Simulation summary

Formula; Symmetry; Theory; Enthalpy of formation [eV atom⁻¹]
monoclinic intermetallic Cu2In3Au2; C2/m, #12; PET-MAD-S 1.6 (machine-learned potential); -0.06